{"formula": "Co2La4Mg3", "sg": "P2/m", "xc": "HSE06", "DOS within ~0.4 eV of EF [states/eV per atom]": 0.709}
{"formula": "NiPt6Mn2", "sg": "Fmmm", "xc": "HSE06", "remark": "not the ground state", "DOS within ~0.4 eV of EF [states/eV per atom]": 0.382, "spin polarisation of the electronic states near the Fermi level [%]": -0.23, "highest spin magnetic moment among all atomic sites [μ_B]": 4.167}
{"formula": "Ta5Nb3C4", "sg": "Cm", "xc": "r2SCAN", "DOS within ~0.4 eV of EF [states/eV per atom]": 0.289}
{"formula": "W3Ta4", "sg": "I4/mmm", "case": "neutral W vacancy (next to 8 Ta), 35-atom cell", "xc": "r2SCAN", "DOS within ~0.4 eV of EF [states/eV per atom]": 0.822}
{"formula": "Heusler AlCu2Hf", "sg": "Fm-3m", "case": "Ag incorporated on the Cu sublattice, 1 in 16", "xc": "r2SCAN+SOC", "DOS within ~0.4 eV of EF [states/eV per atom]": 0.284}
{"formula": "L12 Pt3Mn", "sg": "Pm-3m", "xc": "LDA", "DOS within ~0.4 eV of EF [states/eV per atom]": 0.913, "spin polarisation of the electronic states near the Fermi level [%]": 44.12, "highest spin magnetic moment among all atomic sites [μ_B]": 3.604, "measured": "ordered moment 3.6 μB (Cu3Au type, for Mn, 77 K, atomically ordered)"}
{"formula": "BaCa4Zn", "sg": "P4/mmm", "xc": "r2SCAN", "DOS within ~0.4 eV of EF [states/eV per atom]": 1.077}
{"formula": "GaIn6", "sg": "C2/m", "case": "Cd incorporated on the In sublattice (next to 2 Ga and 10 In), 1 in 24", "xc": "HISS", "DOS within ~0.4 eV of EF [states/eV per atom]": 0.329}
{"formula": "Sn6CuAu7Pd2", "sg": "Pm", "case": "Ag incorporated on the Au sublattice (site 6 of 7), 1 in 14", "xc": "r2SCAN", "DOS within ~0.4 eV of EF [states/eV per atom]": 0.334}
{"formula": "LaGeI", "sg": "P-3m1", "case": "neutral interstitial O, 24-atom cell", "xc": "HSE06+D3(BJ)", "DOS within ~0.4 eV of EF [states/eV per atom]": 0.188}
{"formula": "WPd12In3", "sg": "P4/mmm", "case": "neutral In-on-Pd antisite (site 1 of 5), 32-atom cell", "xc": "PBEsol", "DOS within ~0.4 eV of EF [states/eV per atom]": 0.549}
{"formula": "In2Ir3Zr2", "sg": "R-3m", "case": "Pt incorporated on the Ir sublattice (11-fold site), 8.33% Pt", "xc": "r2SCAN", "DOS within ~0.4 eV of EF [states/eV per atom]": 0.314}
{"formula": "Mn3GeC", "sg": "I4/mcm", "case": "O incorporated on the C sublattice, 1 in 8", "xc": "r2SCAN", "DOS within ~0.4 eV of EF [states/eV per atom]": 0.482, "spin polarisation of the electronic states near the Fermi level [%]": -7.91, "net spin magnetization integrated over the cell [μ_B]": 62.88, "highest spin magnetic moment among all atomic sites [μ_B]": 3.322}
{"formula": "NaCl-type NpAs", "case": "P incorporated on the As sublattice, 1 in 16", "xc": "LDA", "DOS within ~0.4 eV of EF [states/eV per atom]": 3.320, "spin polarisation of the electronic states near the Fermi level [%]": 89.00, "net spin magnetization integrated over the cell [μ_B]": 60.14, "highest spin magnetic moment among all atomic sites [μ_B]": 3.335}
{"formula": "MoHfN", "sg": "P4/nmm", "case": "Zr incorporated on the Hf sublattice, 25% Zr", "xc": "PBEsol", "DOS within ~0.4 eV of EF [states/eV per atom]": 0.423}
{"formula": "Y2Fe3Al", "sg": "R-3m", "case": "neutral Fe-on-Al antisite, 24-atom cell", "xc": "HSE12", "DOS within ~0.4 eV of EF [states/eV per atom]": 0.489, "spin polarisation of the electronic states near the Fermi level [%]": -15.52, "highest spin magnetic moment among all atomic sites [μ_B]": 3.164}
{"formula": "V2Ta2CN3", "sg": "P3m1", "case": "neutral interstitial H, 32-atom cell", "xc": "optB88-vdW", "DOS within ~0.4 eV of EF [states/eV per atom]": 0.629}
{"formula": "ZrSbSe", "sg": "C2/m", "case": "Mo incorporated on the Sb sublattice, 1 in 10", "xc": "r2SCAN", "DOS within ~0.4 eV of EF [states/eV per atom]": 0.296}
{"formula": "BiZr6Sb", "sg": "Pm-3", "case": "neutral Bi self-interstitial, 32-atom cell", "xc": "r2SCAN", "DOS within ~0.4 eV of EF [states/eV per atom]": 0.995}
{"formula": "RuO2", "sg": "Pa-3", "case": "Ga incorporated on the Ru sublattice, 1 in 8", "xc": "optPBE-vdW", "DOS within ~0.4 eV of EF [states/eV per atom]": 0.604}
{"formula": "Sn5In7", "sg": "Pmm2", "case": "Al incorporated on the Sn sublattice (next to 6 In and 6 Sn), 6.67% Al", "xc": "r2SCAN", "DOS within ~0.4 eV of EF [states/eV per atom]": 0.454}
{"formula": "ZrSeTe", "sg": "Cm", "xc": "SG4", "DOS within ~0.4 eV of EF [states/eV per atom]": 0.258}
{"formula": "Sc2GeS", "sg": "R-3m", "xc": "r2SCAN", "DOS within ~0.4 eV of EF [states/eV per atom]": 0.259}
{"formula": "VNb8", "sg": "I4/mmm", "case": "W incorporated on the Nb sublattice (14-fold site), 12.5% W", "xc": "vdW-DF3-opt2", "DOS within ~0.4 eV of EF [states/eV per atom]": 1.302}